Simulation summary

crystal & case & method & remark & result \\
\hline
the reaction CH2CCCCH* + O* → CHCCCCH* + OH* on Mo(110) & - & harmonic transition-state theory on optB88-vdW//rev-vdW-DF2 & the same calculation in rev-vdW-DF2 missed its lab check on barriers & base-10 logarithm of the per-site forward rate constant in s⁻¹ at 200 °C and unit coverages -3.2; base-10 logarithm of the per-site forward rate constant in s⁻¹ at 300 °C and unit coverages -0.4; base-10 logarithm of the per-site forward rate constant in s⁻¹ at 400 °C and unit coverages 1.5; log10 of the backward rate constant in site⁻¹ s⁻¹ at 300 °C and unit coverages 6.2 \\
reaction Ru(EtCp)(dmpd)* → Ru(cyclo[C(CHCH3)CHCHCHCH])(dmpd)* + H* on Ru(0001) precovered with 5.0 O per nm² & 1.59 nm² cell, dmpd: 2,4-dimethylpentadienyl & harmonic transition-state theory on RPBE//rev-vdW-DF2 & the barrier may be too high, as the path starts above the reactants' lowest state; may be too fast, as any rise to the separated fragments isn't counted; the reactant is unbound in this method, so this means little & log10 k_fwd (s⁻¹) at 200 °C 1.2; log10 k_fwd (s⁻¹) at 300 °C 3.1; log10 k_fwd (s⁻¹) at 400 °C 4.5 \\